| Crystal | System | Functional | Remark | Molecular adsorption energy (negative if bound) [eV] |
|---|---|---|---|---|
| methylated amorphous SiO2 (a model of SiOCH), with 2.8 Si-CH3 and 1.4 OH per nm² | bis(ethylcyclopentadienyl)ruthenium adsorbed on a full inhibitor layer of methanesulfonic acid (bound by MeSO3H + OH* → CH3SO3* + H2O; 0.7 per nm²), 1.45 nm² cell | ωB97M-V//r2SCAN+rVV10 | not checked against measurements; one patch of a glass that a learned potential made; the slab may have a lower form | -0.76 |